r2SCAN+rVV10 run on CaPt (space group Pm-3m), (2 1 1) surface finished: work function Φ = 3.22 eV